ScCo3B2 (space group P6/mmm) | DFT (PBEsol) | density of electronic states g(E) within roughly 0.4 eV on either side of the Fermi level: 0.614 states/eV per atom
NbO2 (space group Pa-3) | hybrid DFT (HSE06) | density of electronic states g(E) within roughly 0.4 eV on either side of the Fermi level: 0.539 states/eV per atom
TiTaVC2 (space group C2) | rMS-RPBEl | density of electronic states g(E) within roughly 0.4 eV on either side of the Fermi level: 0.452 states/eV per atom | alloy formation enthalpy from the Immm parent compounds TiTa2C2 and TiV2C2: 32.86 meV atom⁻¹
PdPt3B2 (space group Pm) | DFT (r2SCAN) | density of electronic states g(E) within roughly 0.4 eV on either side of the Fermi level: 0.246 states/eV per atom | max. Γ phonon freq. (computed cell): 662.9 cm^-1 | alloy formation enthalpy from the Pnnm parent compounds Pd2B and Pt2B: -18.77 meV atom⁻¹
WAlS4 (space group C2/m) | DFT (PBEsol) | density of electronic states g(E) within roughly 0.4 eV on either side of the Fermi level: 0.192 states/eV per atom | G_VRH: 49.61 GPa | isotropic Young's modulus in the Voigt–Reuss–Hill (VRH) scheme: 118.8 GPa | Poisson's ratio (Hill): 0.198 | isotropic aggregate V_P: 4.978 km/s | polycrystalline transverse sound velocity: 3.056 km/s
face-centered cubic Au | DFT (PBEsol) | density of electronic states g(E) within roughly 0.4 eV on either side of the Fermi level: 0.320 states/eV per atom | G_VRH: 24.49 GPa | isotropic Young's modulus in the Voigt–Reuss–Hill (VRH) scheme: 70.22 GPa | second-order elastic constant C11: 193.9 GPa | second-order elastic constant C12: 166.8 GPa | second-order elastic constant C44: 36.39 GPa; vs expt.: shear modulus = 27.6 GPa, Young's modulus = 78.5 GPa (fcc), C11 = 186 GPa (fcc), C12 = 157 GPa (single crystal, 298 K, adiabatic), C44 = 42 GPa (fcc, 298 K)
rock-salt HfC (space group Fm-3m) | MGGAC | density of electronic states g(E) within roughly 0.4 eV on either side of the Fermi level: 0.110 states/eV per atom
CaTaO3 (space group P4/mbm) | r²SCAN+D3(BJ)-ATM | density of electronic states g(E) within roughly 0.4 eV on either side of the Fermi level: 0.254 states/eV per atom
TiMo3S4Te4 (space group P3m1), +0.5% uniaxial strain along [11-20] | HSE06+D3(BJ) | density of electronic states g(E) within roughly 0.4 eV on either side of the Fermi level: 0.186 states/eV per atom | E_strain: 0.139 meV atom⁻¹ | uniaxial normal stress (compression negative): 0.627 GPa
WMoAl10 (space group P312) | r²SCAN+rVV10 | density of electronic states g(E) within roughly 0.4 eV on either side of the Fermi level: 0.167 states/eV per atom
Zr3CuAu2Ga3Sn3 (space group P-1) | DFT (r2SCAN) | density of electronic states g(E) within roughly 0.4 eV on either side of the Fermi level: 0.378 states/eV per atom | G_VRH: 39.88 GPa | isotropic Young's modulus in the Voigt–Reuss–Hill (VRH) scheme: 107.0 GPa | max. Γ phonon freq. (computed cell): 223.3 cm^-1 | alloy formation enthalpy from the Pmmm parent compounds ZrAuGaSn and ZrCuGaSn: 4.096 meV atom⁻¹ | Poisson's ratio (Hill): 0.342
ZrNi6Si4 (space group P-6m2) | DFT (PBEsol) | density of electronic states g(E) within roughly 0.4 eV on either side of the Fermi level: 0.499 states/eV per atom | G_VRH: 87.06 GPa | isotropic Young's modulus in the Voigt–Reuss–Hill (VRH) scheme: 228.9 GPa | second-order elastic constant C11: 307.1 GPa | second-order elastic constant C12: 160.5 GPa | second-order elastic constant C13: 147.3 GPa